Calculated properties

Calculations on the etch step (*O)Si(CH3)3 + HF(g) + NH3(g) → (*O)SiF(CH3)2 + CH4(g) + NH3(g) (HF replacing CH3, with NH3 as the proton's relay) on α-cristobalite SiO2(101) with 2.4 OSiMe3 and 2.4 OH per nm² (1.63 nm² cell) with r2SCAN+rVV10 yield a zero-point energy correction to the activation barrier, relative to the adsorbed state of -0.04 eV, a ZPE(TS) − ZPE(separated reactants) of 0.14 eV, a zero-point-energy correction to the reactant co-adsorption energy before reaction of 0.18 eV and a change in zero-point energy from the separated reactants to the separated products of 0.02 eV. With r2SCAN+rVV10, we obtain for the etch step (*Si)SnF3 + HF(g) → *SiH + SnF4(g) (HF breaking the last Sn-Si back bond; once the site has reacted with 2 F2; Sn in place of the reacting Si atom) on Si(100)-(2×1):F with one F per dimer atom (1.18 nm² cell) a ΔZPE‡ (relative to the adsorbed state) of -0.15 eV, a ZPE correction to ETS (referenced to the separated reactants) of -0.08 eV and a zero-point energy correction to the adsorption energy prior to reaction of 0.08 eV.